{"compound": "ordered CsTa₀.₅Nb₀.₅O₃", "space_group": "Amm2", "method": "HSE", "calculated direct gap Eg,dir [eV]": 5.069}
{"compound": "AgCsO₂", "space_group": "C2/c", "method": "HSE", "calculated direct gap Eg,dir [eV]": 3.176}